Calculated properties

r²SCAN gives polar orthorhombic (Pca21) Hf0.5Zr0.5O2 with Sb on 12.5% of the cation sites and compensating vacancies on 3.12% of the O sites (stress-free, one quasi-random Hf14Zr14Sb4O62 cell) (remark: not checked against measurements) a theoretical band gap (counting any defect levels) of 2.81 eV.
rev-vdW-DF2 predicts that the reaction Mo(PF3)6(g) + 9 H2(g) + 6 NH3(g) → Mo(s) + 3 N2(g) + 6 PH3(g) + 18 HF(g) (remark: this method missed its lab check, putting depositions too far uphill) has an electronic contribution to the reaction energy of 16.52 eV, a thermodynamic driving force as ΔG of reaction at 200 °C, each gas at 1 bar of 7.03 eV, a thermodynamic driving force as ΔG of reaction at 300 °C, each gas at 1 bar of 5.21 eV and a thermodynamic driving force as ΔG of reaction at 400 °C, each gas at 1 bar of 3.40 eV.